First-principles data

r²SCAN+rVV10 run on amorphous SiO2 with 4.1 OH groups per square nanometer, reaction O-Si(nPr)(OMe)2* + H2O → O-Si(nPr)(OH)(OMe)* + MeOH (co-reactant's ligand exchange; following O-H* + Si(nPr)(OMe)3 → O-Si(nPr)(OMe)2* + MeOH; the grafted Si is bonded to one O of the surface), 1.45 nm² cell (remark: this method missed its lab check on barriers; one patch of a glass that a learned potential made) finished: activation energy from the adsorbed state = 0.98 eV, transition state energy with respect to the isolated reactants = 0.57 eV, Ea,rev (from adsorbed products) = 0.78 eV, max(Ej − Ei) over all states i and later states j of the reaction path, including the desorbed state = 0.98 eV
ωB97M-V//r²SCAN+rVV10 run on Si(110) surface with each topmost Si atom capped by one hydrogen atom, reaction B2H6 → B2H5* + H* (opening one of the surface's Si-Si bonds), 1.25 nm² cell (remark: r2SCAN+rVV10 missed its lab check on barriers) finished: activation barrier from the adsorbed state = 3.01 eV, TS energy relative to separated reactants = 2.78 eV